According to harmonic transition-state theory on rev-vdW-DF2, SiHF3(ads) → SiF3(ads) + H(ads) on the Mo(321) surface (remark: this method missed its lab check on barriers; the path may rise further; it probably has a faster way to split; only an estimate, as no saddle converged) has a log₁₀ of the forward rate constant kf (s⁻¹) at 200 °C of 10.7, a log₁₀ of the forward rate constant kf (s⁻¹) at 300 °C of 10.9, a log₁₀ of the forward rate constant kf (s⁻¹) at 400 °C of 11.1, a log10 of the reverse rate constant in s⁻¹ at 300 °C, per site at unit coverages of -4.3 and a common logarithm of the reaction probability per molecule striking the surface from the gas at 300 °C of -1.6. According to harmonic transition-state theory on r2SCAN+rVV10//rev-vdW-DF2, the reaction cyclo[C(CH2)CHCHCHCH]* → cyclo[C(CH)CHCHCHCH]* + H* on Ru(0001) (remark: the same calculation in rev-vdW-DF2 missed its lab check on barriers) has a log₁₀ of the forward rate constant kf (s⁻¹) at 200 °C of 7.2, a log₁₀ of the forward rate constant kf (s⁻¹) at 300 °C of 8.3, a log₁₀ of the forward rate constant kf (s⁻¹) at 400 °C of 9.0, a log10 of the reverse rate constant in s⁻¹ at 300 °C, per site at unit coverages of 7.7 and a common logarithm of the reaction probability per molecule striking the surface from the gas at 300 °C of 0.0.